DFT results

CsGeBrCl2 (P31) by r2SCAN, of the electrons alone, at long wavelengths -> birefringence 0.042, refractive index 2.040
AgAlI4 (I-4, no. 82) by r2SCAN, of the electrons alone, at long wavelengths -> birefringence 0.028, refractive index 1.991